DFT results

compound, case, theory, remark, electric quadrupole coupling constant C_Q of the O-17 nucleus [MHz]
a-InGaZnO4 at a low density of 5.53 g/cm³, "O atom (bonded to 2 Ga and 1 Zn; 1.85 Å from the defect) at interstitial H (charge +1; as a hydroxyl; nearest metals In at 2.5 Å, Zn at 2.6 Å, In at 2.6 Å, Zn at 2.7 Å and Ga at 2.9 Å)", LAK on r2SCAN geometries, such values missed their lab check; a learned potential made the glass; includes a lasting rearrangement of the glass, 4.52